HSE06+D3 predicts that InAl3S4 (P63mc) (+1% biaxial strain in the (0001) plane) has a calculated bandgap energy of 2.17 eV.

OFR2 predicts that RbPbRhF6 (F-43m) has a calculated bandgap energy of 2.04 eV.

SCAN+rVV10 predicts that Pt2AgCu2 (No. 107) (in the Co2AgCu2 lattice) has a calculated bandgap energy of 0.00 eV.

DFT-HSE06 gives In5AlAs6 (No. 6) a calculated bandgap energy of 0.73 eV.

r2SCAN+rVV10 predicts that B2 CoGa (+1.5% equibiaxial strain in (111), other strain components zero) has a calculated bandgap energy of 0.00 eV.

HSE06+D3 predicts that Ca2PbCl6 (No. 163) has a calculated bandgap energy of 5.33 eV.

DFT-HSE06 gives BaSrCo4P8 (No. 123) ((001) biaxial strain, ε = +3%) a calculated bandgap energy of 0.00 eV.

HISS gives Mn4Co8ZnIn3 (No. 221) ((110) biaxial strain, ε = +1%) a calculated bandgap energy of 0.00 eV.

DFT-HSE06 predicts that Ba4PbBr10 (No. 87) has a calculated bandgap energy of 4.81 eV.

Experimentally, unstrained Ru2Ge3 (tetragonal (high-temperature), P-4c2) has a band gap of 0.34 eV (high-temperature phase, from resistivity, resistivity vs temperature). DFT-HSE06 gives Ru2Ge3 (No. 167) ((10-10) biaxial strain, ε = +0.5%) a calculated bandgap energy of 0.91 eV.

DFT-HSE06 gives CuCr2SnO6 (R3) a calculated bandgap energy of 0.00 eV.

HISS predicts that Cr4AgHgSe8 (No. 216) (spin-parallel state) has a calculated bandgap energy of 0.00 eV.